Calculated properties

We ran DFT-r2SCAN on the (11-22) surface of Sc5Ge3 (P63/mcm) and found that its specific surface energy is 1.45 J/m^2. We ran DFT-r2SCAN on the (21-31) surface plane of CaCu5-type LaNi5 (P6/mmm) and found that its specific surface energy is 1.88 J/m^2. When the (011) surface plane of Pt4Si (Pbcm) is calculated with DFT-r2SCAN, the specific surface energy is 1.49 J/m^2. When the (10-10) surface plane of BLaPtRh3 (P6/mmm) is calculated with DFT-r2SCAN, the specific surface energy is 1.71 J/m^2. When the (100) surface plane of NiO3Si (C2/c) is calculated with r2SCAN+U, the specific surface energy is 1.30 J/m^2. When the (010) surface plane of CdCsLaTe3 (Cmcm) is calculated with DFT-r2SCAN, the specific surface energy is 0.18 J/m^2. When the (0001) surface plane of LiS2Y (R-3m) is calculated with r2SCAN+rVV10, the specific surface energy is 0.50 J/m^2. We ran DFT-r2SCAN on the (10-14) surface plane of B2O6TlY (R-3) and found that its specific surface energy is 0.77 J/m^2. When the (100) surface plane of CaSnSr (Pnma) is calculated with DFT-r2SCAN, the specific surface energy is 0.64 J/m^2. We ran DFT-r2SCAN on the (110) surface plane of KSe3Tl (P2_1/c) and found that its specific surface energy is 0.10 J/m^2. We ran r2SCAN+rVV10 on the (112) surface plane of AgAlCdTe3 (Cm) and found that its specific surface energy is 0.41 J/m^2. We ran DFT-r2SCAN on the (110) surface plane of Ba3HfO15Ta4 (Pc) and found that its specific surface energy is 1.18 J/m^2. We ran DFT-r2SCAN on the (010) surface of BaGa2SiSe6 (P1) and found that its specific surface energy is 0.35 J/m^2. We ran r2SCAN+rVV10 on the (10-2) surface of SbAs3Te6 (P21/m) and found that its specific surface energy is 0.19 J/m^2. When the (011) surface plane of AlBeNa3O8Si2 (P2_12_12) is calculated with DFT-r2SCAN, the specific surface energy is 1.11 J/m^2. When the (110) surface plane of As2Rb4S5 (Cm) is calculated with DFT-r2SCAN, the specific surface energy is 0.19 J/m^2.